Q: What does PET-MAD-S 1.6+D3(BJ) (machine-learned potential) give for TaAg3SSe3 (#160)?
A: The K0 is 23 GPa.

Q: What does DFT (PBEsol) give for NbTa2K3O9 (#164)?
A: The K0 is 199 GPa.

Q: What does DFT (PBEsol) give for WLuSr2O6 (#12)?
A: The K0 is 156 GPa.

Task: estimate the DFT (PBEsol) result for copper indium diselenide (#156).
Answer: K0 59 GPa
As measured, CuInSe2 (chalcopyrite, I-42d) has a bulk modulus of 48 GPa.

Q: What does DFT (PBEsol) give for AcLu3O4Se2 (Cm)?
A: The K0 is 111 GPa.

Task: estimate the hybrid DFT (HSE06) result for Cd3MgS2Se2 (#6).
Answer: K0 54 GPa

Task: estimate the hybrid DFT (HSE06) result for MgHg3Se4 (Pm-3m).
Answer: K0 68 GPa

Task: estimate the DFT (PBEsol) result for Rb5LiO6 (Imm2).
Answer: K0 25 GPa

Task: estimate the DFT (PBEsol) result for Au3PdScHf (#44).
Answer: K0 161 GPa

Task: estimate the DFT (LDA) result for AlZr2Sc (#123).
Answer: K0 94 GPa

Task: estimate the PET-MAD-S 1.6 (machine-learned potential) result for GaScO3 (#155).
Answer: K0 204 GPa

Q: What does PET-MAD-S 1.6+D3(BJ) (machine-learned potential) give for ordered In0.25Al0.75Se (#186)?
A: The K0 is 31 GPa.